Q: What does vdW-DF-cx give for the Ir_V defect in lutetium orthovanadate (C2/c) (1 in every 4 substituted) (remark: doubtful: it includes the strain energy of another functional's geometry)?
A: The substitution energy is 7.99 eV.

Q: What does r2SCAN+D3(BJ)-ATM give for the Se_S defect (site 2 of 10) in AgZn3InS5 (P1) (1 in every 20 substituted) (remark: doubtful: it includes the strain energy of another functional's geometry)?
A: The substitution energy is 0.41 eV.

Task: estimate the r2SCAN result for the Co_Fe defect in SrAcFeO4 (I4mm) (1 in every 5 substituted).
Answer: substitution energy 0.58 eV

Q: What does PET-MAD-S 1.6 (machine-learned potential) give for the Cu_Au defect in Ba2Pd4AuGe3 (P-4m2) (1 in every 4 substituted)?
A: The substitution energy is 0.25 eV.